Relaxed structures from a DFT study of these cases:
- an O vacancy with added H near the interface of monoclinic HfO2(001) on amorphous SiO2
- an O vacancy near the interface of monoclinic HfO2(001) on amorphous SiO2

They can include metastable forms and reference structures, such as a clean host or a free molecule. Learned potentials proposed many of the starting structures, and made any amorphous part.

A periodic cell (HHf50O177Si39, charge -1), relaxed in HSE06:
267
Lattice="11.4649 0 0 0.1224 11.5557 0 0 0 26.6217" pbc="T T T"
O 10.497 1.817 0.107
O 0.52 4.072 0.055
O 2.872 8.637 0.089
O 7.932 8.825 0.097
O 3.453 11.316 0.093
O 1.176 6.726 0.204
O 6.158 4.146 0.304
O 2.774 2.291 0.509
O 9.624 5.29 0.512
O 0.582 9.297 0.511
O 7.456 0.248 0.617
Hf 5.686 11.4 0.685
O 5.443 7.013 0.757
Hf 3.536 6.775 0.951
Hf 9.99 9.008 0.974
Hf 0.78 2.221 1.23
Hf 7.753 4.48 1.253
Hf 9.117 0.786 1.417
Hf 4.726 3.188 1.397
Hf 0.122 5.578 1.589
Hf 2.399 10.089 1.561
O 3.608 4.894 1.748
Hf 6.81 7.987 1.679
O 1.191 0.306 1.779
O 8.311 2.68 1.816
O 5.84 9.725 1.879
O 10.622 7.346 1.998
O 5.464 1.436 2.359
O 10.12 10.683 2.393
O 0.9 3.768 2.539
O 7.733 6.162 2.456
O 3.276 8.344 2.567
O 10.817 1.734 2.74
O 8.608 8.663 2.707
O 6.293 4.006 2.819
O 1.667 6.26 2.821
O 3.846 10.951 2.785
O 3.538 2.847 3.219
O 10.311 5.105 3.214
O 8.139 0.556 3.283
O 1.238 9.728 3.269
O 5.885 7.582 3.49
Hf 7.139 2.287 3.698
Hf 2.612 4.61 3.702
Hf 9.485 6.965 3.71
Hf 0.328 11.549 3.666
Hf 4.828 9.345 3.756
Hf 3.958 1.046 4.038
Hf 1.764 7.923 4.144
Hf 8.656 10.295 4.108
Hf 10.853 3.347 4.164
Hf 6.305 5.68 4.178
O 1.926 0.779 4.407
O 6.643 10.043 4.443
O 8.851 3.02 4.515
O 4.309 5.389 4.466
O 11.22 7.541 4.569
O 5.855 1.316 5.039
O 10.538 10.554 5.048
O 1.3 3.636 5.089
O 8.21 5.933 5.104
O 3.637 8.249 5.163
O 11.149 1.467 5.343
O 8.949 8.39 5.344
O 4.368 10.718 5.349
O 6.6 3.779 5.369
O 2.062 6.076 5.418
O 3.583 2.038 5.883
O 10.491 4.394 5.937
O 1.355 8.972 5.918
O 8.27 11.299 5.925
O 5.945 6.574 6.038
Hf 1.588 1.732 6.294
Hf 10.843 8.623 6.343
Hf 6.267 10.964 6.301
Hf 8.474 4.042 6.355
Hf 3.921 6.348 6.388
Hf 9.885 0.426 6.742
Hf 5.307 2.752 6.724
Hf 0.76 5.062 6.799
Hf 7.692 7.346 6.777
Hf 3.098 9.642 6.769
O 4.339 4.521 7.12
O 6.686 9.118 7.053
O 2.139 11.44 7.051
O 8.981 2.246 7.162
O 11.337 6.876 7.26
O 6.189 1.032 7.681
O 1.612 3.345 7.689
O 10.867 10.27 7.654
O 8.591 5.648 7.75
O 3.995 7.94 7.776
O 4.77 10.518 7.933
O 0.094 1.267 7.956
O 6.996 3.58 7.956
O 9.34 8.193 7.983
O 2.442 5.896 8.06
O 8.82 0.099 8.53
O 4.238 2.421 8.495
O 2.007 9.285 8.53
O 11.106 4.698 8.587
O 6.681 7.057 8.624
Hf 7.86 1.871 8.941
Hf 5.68 8.821 8.928
Hf 1.106 11.117 8.899
Hf 3.325 4.209 9.006
Hf 10.213 6.523 9.064
Hf 4.682 0.612 9.307
Hf 0.104 2.887 9.353
Hf 7.096 5.211 9.407
Hf 9.396 9.818 9.353
Hf 2.5 7.518 9.504
O 7.386 9.611 9.649
O 2.694 0.279 9.69
O 5.111 4.903 9.777
O 9.593 2.42 9.888
O 0.548 6.986 9.978
O 11.284 10.154 10.211
O 6.524 0.864 10.335
O 1.933 3.24 10.268
O 4.468 7.779 10.397
O 7.299 3.303 10.546
O 8.907 5.455 10.463
O 5.128 10.246 10.514
O 0.469 1.024 10.574
O 9.732 7.975 10.611
O 2.895 5.611 10.688
O 4.234 1.78 10.99
O 2.107 8.784 11.132
O 8.99 10.911 11.133
O 11.147 3.929 11.184
Hf 4.994 6.024 11.518
Hf 2.333 1.267 11.573
Hf 9.115 3.6 11.591
Hf 7.059 10.448 11.575
Hf 11.549 8.234 11.702
Hf 10.764 11.528 11.836
Hf 1.392 4.683 11.906
Hf 3.87 9.447 11.924
Hf 5.973 2.174 11.951
O 7.445 8.642 12.182
O 3.048 11.146 12.3
Hf 8.271 6.918 12.374
O 4.965 4.019 12.517
O 1.45 6.827 12.605
O 11.024 9.827 12.719
O 9.638 1.655 12.788
O 2.482 3.076 12.773
H 6.381 6.31 12.838
O 7.276 0.551 12.896
O 10.438 6.989 13.039
O 3.962 7.657 13.017
O 7.563 2.993 13.068
O 9.225 4.893 13.133
O 5.503 10.317 13.107
O 0.723 0.681 13.153
O 4.891 1.368 13.478
Si 3.717 3.806 13.543
Si 8.247 1.634 13.641
O 0.365 4.72 13.589
Si 2.685 6.888 13.635
O 3.129 5.327 13.654
Si 10.505 5.551 13.9
Si 5.224 11.496 14.206
O 1.602 9.852 14.285
O 8.223 7.016 14.393
Si 0.872 11.33 14.477
O 3.956 3.271 15.002
O 2.252 7.439 15.094
O 3.985 10.931 15.07
O 10.827 11.094 15.073
O 8.208 1.619 15.27
O 6.175 0.124 15.411
O 10.41 5.412 15.522
Si 1.587 8.835 15.556
O 8.951 9.231 15.641
O 1.604 0.437 15.702
Si 8.302 7.733 15.797
O 11.504 8.701 15.974
Si 10.368 9.868 16.037
Si 6.902 1.294 16.224
Si 2.964 11.101 16.278
Si 4.613 3.472 16.446
O 6.824 7.835 16.422
O 6.009 2.644 16.468
O 4.733 5.071 16.678
O 2.433 9.612 16.706
O 9.128 6.98 17.007
Si 10.309 5.886 17.057
O 3.523 2.922 17.497
O 0.241 6.554 17.533
O 10.307 10.443 17.53
O 3.48 0.285 17.554
O 4.612 7.626 17.613
O 7.24 0.713 17.701
Si 6.105 8.266 17.777
Si 4.239 6.063 17.865
O 6.312 9.85 17.91
O 10.058 4.727 18.215
O 2.671 5.941 18.152
Si 3.104 1.637 18.361
O 1.531 1.614 18.702
Si 7.051 11.035 18.723
Si 1.256 6.376 18.766
Si 10.088 10.604 19.103
O 5.062 5.548 19.157
O 6.669 7.636 19.174
O 8.487 10.638 19.386
O 10.723 0.393 19.564
O 1.397 7.742 19.601
O 4.005 1.7 19.686
Si 10.745 4.405 19.678
O 0.667 5.236 19.747
Si 0.418 1.466 19.872
O 10.793 9.379 19.903
O 5.98 11.359 19.888
O 11.099 2.863 19.955
Si 6.155 6.359 20.011
O 7.399 5.402 20.321
Si 0.775 8.926 20.48
O 1.847 10.15 20.457
Si 4.852 0.769 20.687
O 9.811 4.832 20.933
O 1.225 1.023 21.231
O 5.42 6.759 21.408
O 5.872 1.699 21.511
Si 8.346 4.992 21.558
Si 2.227 11.248 21.6
O 3.833 11.544 21.572
O 5.226 4.16 21.987
O 0.594 8.477 22.032
O 7.762 3.586 22.177
Si 6.263 2.981 22.383
Si 5.023 5.672 22.537
O 8.306 6.194 22.667
O 1.737 10.602 23.026
O 3.538 5.802 23.093
Si 0.763 9.326 23.399
O 6.005 5.845 23.807
O 6.06 2.452 23.907
O 10.784 9.806 23.919
Si 7.398 6.61 23.963
O 7.112 8.168 24.236
O 10.138 0.684 24.329
O 11.237 2.967 24.422
O 1.708 4.658 24.366
O 8.289 10.393 24.481
O 3.528 1.423 24.591
Si 3.216 5.163 24.557
O 1.334 8.402 24.593
O 10.71 5.483 24.754
Si 9.816 10.745 24.79
Si 4.805 2.42 24.904
O 4.147 3.882 24.918
Si 0.33 4.342 25.07
Si 11.096 1.593 25.212
O 8.148 6.023 25.274
Si 7.275 9.408 25.288
O 1.131 1.055 25.669
O 3.446 6.212 25.701
O 5.95 10.2 25.704
Si 9.681 6.203 25.766
Si 2.764 1.084 25.985
O 10.139 7.707 26
Si 1.375 8.208 26.193
O 5.206 1.824 26.373
O 9.977 10.738 26.403

A periodic cell (Hf50O177Si39, charge +1, net moment 1 μB), relaxed in r2SCAN:
266
Lattice="11.4649 0 0 0.1224 11.5557 0 0 0 26.6217" pbc="T T T"
O 10.484 1.84 0.105
O 0.53 4.085 0.051
O 2.878 8.65 0.087
O 7.935 8.845 0.116
O 3.443 11.327 0.095
O 1.173 6.739 0.206
O 6.142 4.17 0.309
O 2.776 2.301 0.517
O 9.636 5.301 0.531
O 0.585 9.314 0.512
O 7.447 0.26 0.622
O 5.463 7.022 0.744
Hf 5.674 11.407 0.677
Hf 3.553 6.787 0.932
Hf 9.993 9.02 0.973
Hf 0.775 2.238 1.218
Hf 7.754 4.496 1.243
Hf 9.119 0.789 1.399
Hf 4.715 3.197 1.383
Hf 2.4 10.101 1.546
Hf 0.128 5.588 1.577
Hf 6.821 7.997 1.677
O 1.184 0.317 1.781
O 8.3 2.69 1.817
O 3.606 4.911 1.759
O 5.853 9.738 1.9
O 10.627 7.358 2.01
O 5.465 1.455 2.371
O 10.124 10.694 2.407
O 0.906 3.777 2.545
O 7.743 6.17 2.47
O 3.282 8.357 2.568
O 10.808 1.752 2.745
O 8.609 8.673 2.735
O 6.29 4.028 2.831
O 1.659 6.275 2.835
O 3.847 10.969 2.787
O 3.532 2.856 3.233
O 10.317 5.116 3.236
O 8.129 0.556 3.289
O 1.238 9.737 3.276
O 5.874 7.579 3.494
Hf 0.205 0.003 3.651
Hf 7.134 2.294 3.683
Hf 2.614 4.623 3.693
Hf 9.49 6.97 3.71
Hf 4.828 9.351 3.746
Hf 3.967 1.058 4.025
Hf 10.852 3.356 4.149
Hf 1.766 7.936 4.125
Hf 8.662 10.305 4.098
Hf 6.313 5.694 4.17
O 1.93 0.787 4.418
O 8.848 3.036 4.516
O 4.316 5.389 4.49
O 6.65 10.018 4.479
O 11.221 7.558 4.576
O 5.858 1.312 5.045
O 1.3 3.635 5.106
O 8.214 5.925 5.128
O 10.54 10.547 5.057
O 3.639 8.247 5.166
O 11.139 1.464 5.348
O 6.591 3.782 5.396
O 2.057 6.077 5.43
O 8.943 8.383 5.395
O 4.367 10.723 5.36
O 3.587 2.053 5.909
O 1.356 8.976 5.929
O 8.274 11.306 5.939
O 10.491 4.382 5.97
O 5.952 6.609 6.058
Hf 1.585 1.735 6.282
Hf 8.475 4.053 6.342
Hf 10.849 8.618 6.344
Hf 6.276 10.959 6.3
Hf 3.923 6.358 6.377
Hf 9.902 0.409 6.71
Hf 5.309 2.749 6.713
Hf 3.101 9.652 6.743
Hf 0.771 5.056 6.781
Hf 7.696 7.343 6.793
O 8.965 2.23 7.147
O 6.737 9.135 7.147
O 2.134 11.447 7.057
O 4.368 4.539 7.159
O 11.308 6.85 7.247
O 6.206 1.052 7.675
O 1.647 3.353 7.723
O 10.87 10.274 7.659
O 8.571 5.649 7.788
O 3.999 7.957 7.779
O 4.78 10.515 7.945
O 0.091 1.287 7.959
O 7.01 3.628 8.004
O 2.436 5.92 8.06
O 9.348 8.184 8.069
O 4.262 2.426 8.543
O 1.996 9.292 8.52
O 8.805 0.062 8.551
O 11.142 4.7 8.635
O 6.643 7.019 8.69
Hf 7.905 1.869 8.895
Hf 5.653 8.796 8.949
Hf 1.077 11.107 8.88
Hf 3.318 4.208 8.981
Hf 10.237 6.499 9.062
Hf 4.689 0.6 9.283
Hf 0.166 2.884 9.373
Hf 7.088 5.199 9.427
Hf 9.372 9.819 9.37
Hf 2.484 7.552 9.455
O 2.706 0.231 9.687
O 7.391 9.46 9.82
O 9.632 2.429 9.884
O 5.097 4.876 9.893
O 0.508 7.121 9.939
O 11.239 10.116 10.218
O 6.598 0.797 10.276
O 2.021 3.162 10.316
O 8.945 5.396 10.445
O 4.41 7.728 10.405
O 0.458 0.977 10.546
O 7.335 3.28 10.541
O 5.129 10.231 10.522
O 2.827 5.591 10.651
O 9.655 7.918 10.796
O 4.332 1.624 11.073
O 2.105 8.858 11.128
O 8.952 10.897 11.2
O 11.247 3.863 11.267
Hf 2.321 1.189 11.537
O 6.707 6.177 11.543
Hf 9.226 3.591 11.593
Hf 7.022 10.537 11.559
Hf 4.694 5.918 11.653
Hf 0.131 8.254 11.739
Hf 6.132 2.21 11.81
Hf 10.755 11.526 11.844
Hf 3.849 9.449 11.916
Hf 1.568 4.566 12.042
Hf 8.498 6.909 12.292
O 3.119 11.162 12.399
O 5.013 3.833 12.533
O 1.471 6.868 12.578
O 11.009 9.837 12.735
O 9.65 1.655 12.805
O 2.548 2.864 12.849
O 7.218 0.684 12.881
O 4.006 7.705 13.026
O 0.736 0.645 13.106
O 7.635 3.084 13.058
O 9.322 5.002 13.076
O 5.564 10.433 13.101
O 10.52 7.067 13.189
O 3.283 5.385 13.288
O 4.785 1.539 13.619
Si 3.999 3.044 13.569
Si 2.712 6.877 13.614
Si 8.261 1.712 13.667
O 0.463 4.742 13.654
Si 10.605 5.581 13.945
O 8.028 7.185 14.203
O 1.625 9.818 14.248
Si 5.2 11.542 14.252
Si 0.896 11.305 14.448
O 3.854 3.465 15.072
O 2.275 7.399 15.084
O 4.007 10.898 15.093
O 10.855 11.102 15.059
O 8.213 1.685 15.286
O 6.179 0.229 15.391
O 10.387 5.381 15.529
Si 1.587 8.804 15.534
O 8.94 9.263 15.505
O 1.643 0.444 15.642
Si 8.215 7.804 15.682
O 11.488 8.677 15.901
Si 10.358 9.855 15.988
Si 6.895 1.385 16.25
O 6.758 7.923 16.344
Si 2.958 11.1 16.297
O 5.991 2.735 16.416
Si 4.594 3.575 16.494
O 4.763 5.16 16.737
O 2.401 9.612 16.694
O 9.044 6.999 16.852
Si 10.238 5.926 17.048
O 3.478 0.326 17.541
O 3.534 2.979 17.543
O 0.146 6.632 17.535
O 10.25 10.377 17.493
O 4.575 7.716 17.604
O 7.197 0.792 17.719
Si 6.081 8.329 17.744
Si 4.194 6.159 17.891
O 6.306 9.916 17.861
O 2.61 6.017 18.07
O 9.972 4.784 18.207
Si 3.091 1.675 18.373
O 1.51 1.649 18.669
Si 1.203 6.416 18.738
Si 7.021 11.082 18.726
O 6.665 7.677 19.126
Si 10.062 10.604 19.072
O 4.966 5.668 19.223
O 8.462 10.678 19.364
O 10.719 0.397 19.474
O 1.365 7.761 19.6
O 3.977 1.72 19.703
Si 10.701 4.428 19.654
O 0.641 5.234 19.685
Si 0.384 1.489 19.832
O 11.037 2.875 19.9
O 10.756 9.389 19.894
O 5.94 11.371 19.887
Si 6.141 6.432 20.022
O 7.381 5.453 20.304
O 1.81 10.176 20.449
Si 0.741 8.947 20.48
Si 4.819 0.784 20.705
O 9.797 4.87 20.922
O 1.179 1.053 21.201
O 5.846 1.715 21.52
Si 8.326 5.021 21.544
O 5.464 6.828 21.453
O 3.67 0.012 21.584
Si 2.182 11.28 21.594
O 5.223 4.199 21.969
O 0.563 8.497 22.033
O 7.752 3.603 22.145
Si 6.251 3.01 22.371
Si 5.031 5.707 22.542
O 8.293 6.2 22.684
O 1.685 10.642 23.025
O 3.539 5.83 23.09
Si 0.738 9.344 23.4
O 5.993 5.838 23.839
O 6.062 2.492 23.906
Si 7.388 6.604 23.985
O 10.759 9.797 23.951
O 10.127 0.694 24.329
O 7.112 8.167 24.258
O 11.232 2.984 24.414
O 1.704 4.683 24.356
Si 3.216 5.179 24.546
O 8.267 10.419 24.507
O 3.529 1.435 24.589
O 1.334 8.415 24.587
O 10.704 5.502 24.758
Si 9.8 10.761 24.801
Si 4.807 2.437 24.9
O 4.134 3.895 24.94
Si 0.328 4.359 25.06
Si 11.085 1.611 25.204
O 8.135 6.021 25.308
Si 7.266 9.412 25.297
O 1.121 1.073 25.679
O 3.447 6.231 25.696
O 5.931 10.192 25.725
Si 9.677 6.212 25.775
Si 2.757 1.097 25.977
O 10.133 7.722 26.01
Si 1.378 8.222 26.185
O 5.213 1.833 26.373
O 9.969 10.766 26.424

A periodic cell (Hf50O177Si39, charge -1, net moment 1 μB), relaxed in r2SCAN:
266
Lattice="11.4649 0 0 0.1224 11.5557 0 0 0 26.6217" pbc="T T T"
O 0.523 4.073 0.043
O 10.476 1.829 0.098
O 2.867 8.639 0.078
O 7.924 8.832 0.11
O 3.437 11.31 0.09
O 1.171 6.72 0.197
O 6.13 4.16 0.289
O 2.756 2.287 0.497
O 9.623 5.283 0.518
O 0.57 9.294 0.506
O 7.439 0.254 0.594
O 5.45 7.025 0.721
Hf 5.666 11.399 0.681
Hf 3.544 6.776 0.921
Hf 9.976 9.005 0.978
Hf 0.761 2.218 1.222
Hf 7.736 4.484 1.235
Hf 9.101 0.779 1.401
Hf 4.703 3.187 1.378
Hf 0.115 5.572 1.581
Hf 2.385 10.082 1.556
O 3.591 4.902 1.734
Hf 6.802 7.988 1.683
O 1.173 0.302 1.773
O 8.29 2.68 1.803
O 5.838 9.735 1.89
O 10.614 7.345 1.997
O 5.446 1.433 2.347
O 7.719 6.16 2.444
O 10.105 10.679 2.393
O 0.888 3.76 2.532
O 3.264 8.335 2.56
O 10.792 1.73 2.738
O 8.595 8.658 2.727
O 6.269 4.008 2.809
O 1.638 6.256 2.835
O 3.826 10.949 2.786
O 3.515 2.846 3.207
O 10.296 5.101 3.214
O 8.102 0.542 3.264
O 1.217 9.722 3.269
O 5.851 7.571 3.478
Hf 7.115 2.285 3.685
Hf 2.596 4.613 3.704
Hf 9.477 6.961 3.718
Hf 0.309 11.547 3.665
Hf 4.81 9.345 3.76
Hf 3.938 1.049 4.026
Hf 1.749 7.922 4.142
Hf 8.642 10.299 4.109
Hf 10.844 3.345 4.152
Hf 6.293 5.68 4.169
O 1.906 0.772 4.406
O 8.836 3 4.506
O 4.295 5.382 4.471
O 6.63 10.007 4.471
O 11.204 7.539 4.579
O 5.834 1.31 5.029
O 1.285 3.635 5.082
O 8.194 5.927 5.086
O 10.52 10.552 5.051
O 3.622 8.248 5.163
O 11.127 1.467 5.352
O 6.579 3.775 5.367
O 2.043 6.08 5.427
O 8.936 8.39 5.384
O 4.35 10.721 5.359
O 3.554 2.051 5.867
O 10.47 4.392 5.931
O 1.337 8.974 5.927
O 8.247 11.33 5.909
O 5.932 6.604 6.034
Hf 1.562 1.729 6.301
Hf 8.462 4.021 6.337
Hf 6.25 10.965 6.312
Hf 3.903 6.35 6.395
Hf 10.831 8.612 6.372
Hf 9.866 0.415 6.742
Hf 5.276 2.735 6.713
Hf 0.735 5.065 6.797
Hf 7.677 7.347 6.785
Hf 3.082 9.642 6.774
O 4.342 4.527 7.128
O 6.734 9.156 7.128
O 2.123 11.445 7.062
O 8.98 2.244 7.188
O 11.307 6.869 7.273
O 6.171 1.036 7.68
O 1.584 3.346 7.684
O 8.543 5.64 7.708
O 10.844 10.268 7.663
O 3.988 7.944 7.779
O 6.978 3.557 7.949
O 4.756 10.516 7.949
O 0.061 1.265 7.977
O 2.419 5.899 8.06
O 9.323 8.174 8.07
O 8.751 0.058 8.518
O 4.182 2.396 8.471
O 1.983 9.283 8.534
O 11.076 4.7 8.589
O 6.63 7.037 8.638
Hf 1.086 11.116 8.918
Hf 7.853 1.86 8.975
Hf 3.285 4.196 9.002
Hf 5.676 8.836 8.958
Hf 10.193 6.518 9.126
Hf 4.666 0.62 9.319
Hf 7.066 5.159 9.302
Hf 0.062 2.892 9.366
Hf 9.382 9.831 9.399
Hf 2.485 7.522 9.503
O 2.679 0.263 9.71
O 5.084 4.799 9.783
O 7.405 9.457 9.835
O 9.559 2.431 9.939
O 0.529 7.017 9.985
O 11.266 10.136 10.223
O 6.511 0.875 10.337
O 1.896 3.229 10.268
O 8.842 5.393 10.346
O 4.461 7.775 10.389
O 5.133 10.252 10.531
O 0.449 1.028 10.588
O 7.249 3.335 10.565
O 2.867 5.608 10.673
O 9.739 7.919 10.785
O 4.224 1.797 10.994
O 2.104 8.804 11.14
O 8.986 11.04 11.091
O 11.113 3.993 11.187
Hf 4.997 5.999 11.472
Hf 2.322 1.265 11.593
Hf 9.068 3.729 11.606
Hf 7.087 10.503 11.648
Hf 0.115 8.264 11.757
Hf 10.621 0.033 11.87
Hf 1.388 4.679 11.902
Hf 3.872 9.45 11.936
Hf 5.962 2.202 11.969
O 6.74 6.365 12.32
O 3.049 11.147 12.319
O 4.951 4.018 12.547
O 1.469 6.807 12.581
O 7.821 9.023 12.647
O 10.996 9.866 12.722
O 9.661 1.71 12.833
O 2.472 3.077 12.767
Hf 8.445 7.219 12.765
O 7.277 0.64 12.895
O 3.963 7.652 13.024
O 7.58 3.078 13.085
O 5.498 10.321 13.112
O 0.746 0.709 13.166
O 9.27 5.067 13.158
O 10.557 7.116 13.355
O 4.875 1.359 13.479
Si 3.695 3.803 13.566
O 0.401 4.702 13.613
Si 2.686 6.879 13.646
Si 8.26 1.709 13.66
O 3.113 5.318 13.717
Si 10.591 5.567 13.999
Si 5.213 11.492 14.222
O 1.587 9.858 14.284
Si 0.881 11.353 14.491
O 3.912 3.212 15.011
O 2.212 7.439 15.09
O 3.986 10.902 15.082
O 10.829 11.136 15.068
O 8.198 1.661 15.287
O 6.185 0.119 15.405
O 10.452 5.327 15.599
Si 8.345 7.719 15.616
Si 1.56 8.841 15.564
O 1.625 0.442 15.72
O 8.926 9.297 15.668
O 11.479 8.738 15.996
Si 10.348 9.918 16.046
Si 6.897 1.291 16.233
O 6.849 7.783 16.298
Si 2.973 11.087 16.301
Si 4.581 3.449 16.447
O 5.981 2.626 16.48
O 4.708 5.053 16.633
O 2.425 9.601 16.717
O 9.145 7.015 16.943
Si 10.309 5.921 17.097
O 3.497 2.92 17.518
O 10.331 10.54 17.529
O 3.511 0.273 17.567
O 0.251 6.591 17.56
O 4.658 7.605 17.564
O 7.244 0.699 17.703
Si 6.177 8.214 17.683
Si 4.26 6.053 17.834
O 6.373 9.803 17.855
O 2.693 5.951 18.15
O 10.051 4.784 18.28
Si 3.11 1.62 18.379
O 1.535 1.565 18.721
Si 7.062 10.995 18.701
Si 1.286 6.399 18.776
O 5.104 5.511 19.108
O 6.736 7.575 19.091
Si 10.099 10.621 19.108
O 8.494 10.622 19.391
O 10.716 0.4 19.64
O 1.456 7.766 19.61
O 4.022 1.694 19.698
Si 10.773 4.433 19.717
O 0.698 5.265 19.773
Si 0.428 1.47 19.905
O 10.818 9.372 19.863
O 5.962 11.306 19.853
O 11.135 2.884 19.962
Si 6.202 6.326 19.96
O 7.441 5.372 20.318
Si 0.797 8.946 20.469
O 1.854 10.187 20.463
Si 4.876 0.744 20.677
O 9.854 4.833 20.996
O 1.248 1.054 21.269
O 5.452 6.73 21.359
O 5.927 1.665 21.483
Si 8.369 4.984 21.579
Si 2.245 11.268 21.621
O 3.858 11.545 21.591
O 5.232 4.129 21.952
O 0.596 8.499 22.023
O 7.776 3.578 22.197
Si 6.276 2.958 22.365
Si 5.033 5.649 22.491
O 8.308 6.192 22.687
O 1.749 10.611 23.045
O 3.545 5.789 23.05
Si 0.764 9.334 23.397
O 5.994 5.818 23.785
O 6.044 2.432 23.889
O 10.785 9.812 23.928
Si 7.381 6.59 23.974
O 10.106 0.69 24.325
O 1.696 4.686 24.345
O 7.09 8.149 24.255
O 11.24 2.967 24.408
Si 3.216 5.169 24.523
O 8.277 10.379 24.485
O 3.508 1.413 24.579
O 1.325 8.388 24.584
O 10.69 5.481 24.749
Si 9.803 10.745 24.792
Si 4.789 2.412 24.887
O 4.13 3.876 24.899
Si 0.325 4.348 25.057
Si 11.078 1.595 25.201
O 8.12 6.002 25.298
Si 7.26 9.398 25.293
O 1.107 1.035 25.66
O 3.454 6.223 25.668
O 5.93 10.19 25.707
Si 9.664 6.197 25.769
Si 2.74 1.074 25.972
O 10.118 7.708 25.995
Si 1.367 8.205 26.186
O 5.196 1.824 26.361
O 9.967 10.746 26.41
